At the PBEsol on rescaled r2SCAN geometries level, an isolated [111] nanowire with a diameter of 1.97 nm, made of elemental tantalum (Ta) [Im-3m] (48 atoms per repeat) (remark: this method missed its lab check on elements' work functions) shows a work function of 4.52 eV.
At the ωB97M-V//r2SCAN+rVV10 level, the reaction MnI* + Cl* → Mn vacancy + MnClI(g) at a top Mn atom (originally bonded to 5 Cl) on (10-14) MnCl<sub>2</sub> surface (1.58 nm² cell) (remark: not checked against measurements) shows a desorption energy of the etch product of 3.05 eV.